{"formula": "surface-fluorinated β-Ga2O3(010), 11.6 F nm⁻²", "case": "ligand transfer F* + Si(CH3)3(NMe2) → NMe2* + SiF(CH3)3, which hands NMe2 to a top Ga atom (originally bonded to 3 F and 2 O), 1.37 nm² surface cell", "xc": "rev-vdW-DF2//r2SCAN+rVV10", "remark": "r2SCAN+rVV10 missed its lab check on barriers; the surface is metastable, as it has a lower form", "activation energy from the adsorbed state [eV]": 1.03, "E_TS − E_separated reactants [eV]": -0.52, "E_TS − E_products(ads) [eV]": 0.43}
{"formula": "reaction Ni(cyclo[CCHCHCHCH])(CH2CHCH2)* → Ni(CH2CHCH2)* + cyclo[CCHCHCHCH]* on Ni/Si-terminated NiSi(010) (axes b < a < c)", "xc": "harmonic transition-state theory on optB88-vdW//rev-vdW-DF2", "remark": "the same calculation in rev-vdW-DF2 missed its lab check on barriers; an adsorbate's ring lies on the surface, and has nearly left its metal", "log10 k_f(200 °C) in s⁻¹": 9.5, "log10 k_f(300 °C) in s⁻¹": 10.1, "log10 k_f(400 °C) in s⁻¹": 10.5}
{"formula": "amorphous gallium zinc oxide with an atomic Ga:Zn ratio of 5:1", "case": "Ga atom (bonded to 5 O at 1.88 to 2.02 Å) (the lower in coupling of 2 such), pristine, quenched model 8", "xc": "r2SCAN with semicore states", "remark": "such values missed their lab check; a learned potential made the glass", "NQCC C_Q for Ga-71 [MHz]": -17.8}
{"formula": "Ti", "sg": "P63/mmc", "case": "He_i defect, a further low-energy defect structure, 4 Ti adjacent to the He atom, which lies 1.65 Å from the closest ideal Ti site", "xc": "r2SCAN", "shortest He-Ti interatomic distance [Å]": 1.88}